Simulation summary

PBE+D3(BJ) predicts that indium gallium aluminum sulfide (InGaAl₂S₆) in Pm (remark: doubtful: it includes the strain energy of another functional's geometry) has an enthalpy of formation of -0.9 eV atom⁻¹.
r2SCAN meta-GGA gives aluminum indium gallium arsenide (AlIn₂GaAs₄) in P4̄2m (uniaxially strained by +1.6% along [001], zero transverse strain) a me* of 0.05 mₑ.
LAK predicts that Ba2RuNbO6 in P4/mmm (+1% uniaxial strain along [110]) has a net magnetic moment μ of 0.1 Bohr magnetons per atom.
Stillinger-Weber (force field) predicts that CdHg₃S₂Se₂ in P3m1 has a volume per atom of 27 Å3/atom.